We ran r2SCAN+rVV10 on the etch step F2(g) → F (on a further Si and a further Si) + F (on the site's own Si), with the surface's Si-Si parted (the first reaction of F2 near the Si-Ge back bond of (*Ge)2SiF2; once the site has reacted with 1 F2; Ge in place of three of the site's Si neighbours) on (2×1) Si(100) with F on every dimer atom, one each (1.18 nm² cell) (remark: not checked against measurements) and found that its E_ads before reaction (negative = bound) is -0.18 eV and its ΔE from the separated reactants to the product is -6.21 eV.

When V_In + H near the interface of a-Al2O3 on a-In3GaZn2O8 (2.3 Å into the amorphous In3GaZn2O8 from interface 1) is calculated with r²SCAN (remark: one site in one model; includes a wider rearrangement of the stack; the passivant doesn't stay bonded at the defect; not checked against measurements), the binding energy with respect to atomic H (positive = exothermic binding) at E_F = E_V of amorphous In3GaZn2O8 is 4.68 eV.

When a Zn atom (bonded to 4 O; 3.35 Å from the defect) at interstitial H (charge +1; as a hydroxyl; nearest metals Zn at 2.5 Å, Zn at 2.6 Å, In at 2.8 Å, Zn at 2.8 Å and Zn at 2.9 Å) in amorphous InGaZnO_x (In/Ga/Zn molar ratio 1/1/2) is calculated with LAK on r2SCAN geometries (remark: such values missed their lab check; a learned potential made the glass), the ⁶⁷Zn quadrupolar coupling constant C_Q is 26.7 MHz.

When surface-bound MoO(HCl)(NH)Cl2 on (001)-oriented, Mo/N-terminated beta-phase Mo2N is calculated with rev-vdW-DF2 (remark: some starts fell apart, so it may be short-lived), the shortest Mo(adsorbate)–Mo(surface) bond length is 2.71 Å, the shortest Cl-Mo distance (adsorbate Cl, surface Mo) is 2.46 Å, the shortest N-Mo distance (adsorbate N, surface Mo) is 1.99 Å, the shortest O-Mo distance (adsorbate O, surface Mo) is 1.96 Å, the longest Mo-Cl bond length in the adsorbate is 2.79 Å and the d_Cl–H of the adsorbed species is 1.30 Å.

We ran scalar-relativistic MP2 on a pair of neutral P and Ge atoms in vacuum (lowest electronic state found, head-on collision, by centre-of-mass energy) (remark: not checked against measurements) and found that its internuclear separation at closest approach for E = 1 eV is 1.616 Å, its internuclear separation at closest approach for E = 3 eV is 1.550 Å, its internuclear separation at closest approach for E = 10 eV is 1.407 Å, its internuclear separation at closest approach for E = 30 eV is 1.203 Å, its internuclear separation at closest approach for E = 100 eV is 0.927 Å and its internuclear separation at closest approach for E = 300 eV is 0.702 Å.

We ran detailed balance with unit sticking on rev-vdW-DF2 on Al(N(CH3)2)2F on the Al termination of RuAl(100) (remark: this method missed its lab check on binding energies) and found that its log10 of the thermal desorption rate constant k_des in s⁻¹ at 200 °C is -15.4, its log10 of the thermal desorption rate constant k_des in s⁻¹ at 300 °C is -9.2 and its log10 of the thermal desorption rate constant k_des in s⁻¹ at 400 °C is -4.8.

We ran LDA on r2SCAN+rVV10 geometries on a free-standing (111) slab of polar orthorhombic (Pca21) Hf0.5Zr0.5O2 with 5 cation layers (polar axis c, Hf and Zr in alternate planes, in-plane lattice relaxed, with areas as cut, with 1 × (OH⁻ added on the positive face and H⁺ added on the negative face) per 45 Å² cell) (remark: not checked against measurements; sensitive to the arrangement of H) and found that its electron potential energy in vacuum outside the positive polar surface minus that outside the negative one is 0.10 eV.

We ran r2SCAN-D4//PBE0-D3(BJ) on the gas-phase reaction GeMe3(dmp) → GeMe3 + dmp (dmp: 3-dimethylaminopropyl) (remark: not checked against measurements) and found that its bond dissociation enthalpy at 298 K is 295.5 kJ mol⁻¹.